Simulation summary

crystal & symmetry & system & functional & remark & defect formation energy [eV] \\
\hline
monoclinic CuYMg11 & C2/m & neutral Cu-on-Mg antisite defect (next to 1 Cu, 12 Mg and 1 Y), 52-site supercell, all Δμ = 0 relative to the elemental phases & AM05 & doubtful: it includes the strain energy of another functional's geometry & 0.56 \\
LiH3O2 & C2/m & neutral O vacancy (4-fold site), 48-atom cell, from the pure elements & r2SCAN+D3(BJ) & - & 4.10 \\